First-principles data

formula; space group; system; theory; remark; result
cubic Laves phase CuBe2; -; -; r2SCAN; -; "modulus of rigidity (G) 140.8 GPa; modulus of elasticity in tension 319 GPa"
Lu2IrO5; C2/m; -; r2SCAN; -; mean atomic volume 13 Å³ per atom
Be3SiB2; #224; spin-paired calculation; r2SCAN; -; calculated band gap 0.0 eV
Li2PO2N; #36; gap: HSE06, wavelength: 589, thickness: 500; r2SCAN with independent particles and HSE06's gap, where absorption reaches 1 per μm; by direct transitions alone, 0.74 eV above the indirect gap; optical absorption edge taken at α = 1 μm⁻¹ 8.31 eV